Computed values

Task: estimate the DFT (PBEsol) result for a neutral O vacancy (2-fold site) in RbNaTa2O6 (P4/mmm) (30-atom cell) (remark: doubtful: the moment doesn't fit the electron count, so bands are partly filled on this k-mesh).
Answer: net μ<sub>spin</sub> per cell 0.670 Bohr magnetons and highest spin magnetic moment among all atomic sites 0.036 Bohr magnetons

Q: What does WC give for rhombohedral Sc<sub>3</sub>MnN (R-3c)?
A: The magnetization M is 0.6 Bohr magnetons per atom.